Within r2SCAN+rVV10, an AlPb2Zr5(101) slab in I4/mcm, No. 140 (9.9 Å thin film) is found to have a calculated VBM–CBM gap of 0.00 eV. Within HSE06, Sb substituting for Se in Cd2SeTe in Pmc21 (1 in 8) is found to have a calculated E_gap (HOMO-LUMO) of 0.531 eV, a net spin magnetisation per cell of 1 μ_B and a maximum local spin moment of 0.316 μ_B. Within PBEsol, a Ca3Ga2Ge2(010) slab in Immm, No. 71 (8.9 Å thin film) is found to have a D(E) averaged from about 0.2 eV below to about 0.2 eV above EF of 0.514 states/eV per atom. Within MACE-MPA-0 (machine-learned potential), AuIn4PdSr2 in Amm2, No. 38 (remark: without LO-TO splitting) is found to have a highest phonon wavenumber at q = 0 (without LO–TO splitting) of 126 cm-1. Within r²SCAN, the (100) surface of ScGeTe in P4/nmm (17.2 Å film) is found to have an E_surf of 0.94 J m-2. Within PBEsol, a GeHfNi(110) slab in F-43m, No. 216 (12.3 Å thin film) is found to have an ionisation energy of 4.12 eV. Within PBEsol, As2CoFe3La2N2 in Cm, No. 8 is found to have a calculated density of 8.095 g/cm^3, a ⟨dNN⟩ of 2.058 Å, a lattice constant a of 10.74 Å, a b-axis lattice constant of 3.817 Å, a lattice constant c of 6.824 Å and a lattice angle β of the conventional cell of 90.19 degrees. Within r²SCAN, a (11-20)-oriented slab of GaNTi2 (thickness ≈ 9 Å, indices referred to the ordered cell, Fe substituted for the outermost Ti) is found to have a D(E) averaged from about 0.2 eV below to about 0.2 eV above EF of 0.420 states/eV per atom, a spin polarisation in the vicinity of the Fermi level of -5.07 % and a maximum local spin moment of 2.382 μ_B. Thallium incorporated on the rubidium sublattice (Tl_{Rb}) in cubic perovskite O3RbU (on 1 of 7 sublattice sites) was studied in r2SCANh, where its calculated E_gap (HOMO-LUMO) equals 2.586 eV, its net spin magnetisation per cell equals 7 μ_B and its maximum local spin moment equals 0.891 μ_B. Within PBEsol, a CHf2N(110) slab in P4/nmm, No. 129 (9.1 Å thin film) is found to have a D(E) averaged from about 0.2 eV below to about 0.2 eV above EF of 0.144 states/eV per atom. A neutral rhodium vacancy (V_{Rh}) in GaMgPdRh in F-43m, No. 216 (supercell size: 32 atoms, reference: pure elements) was studied in LDA, where its formation enthalpy equals 1.08 eV. Within r²SCAN, Ag substituting for Hg in Cd2Hg2SeTe3 in P-4m2 (1 in 8) is found to have a lattice constant a of 4.536 Å, a lattice constant c of 12.97 Å, an average bond length at the dopant site (4 nearest neighbors) of 2.756 Å and a change in cell volume per atom of -0.932 %. Within LDA, a 2D form of MnSe4Sn in P2/m, No. 10 (number of layers: 2) is found to have a magnetization M of 0.48 μB/atom. K substituting for Ba in BaRhIrSn2 in I-4m2 (1 in 5) was studied in r2SCAN+D3(BJ)-ATM, where its substitutional energy equals 1.43 eV. Within PBEsol+DMFT, Ta substituting for V in TiVPt6 in P4/mmm (1 in 4) is found to have a largest persistent d-electron local moment in the paramagnet of 1.951 μ_B and a largest unscreened (instantaneous) d-shell local moment of 2.481 μ_B. Within PET-OMat-S (machine-learned potential), AlC2GaNb6 in Amm2, No. 38 is found to have a compression modulus of 177 GPa.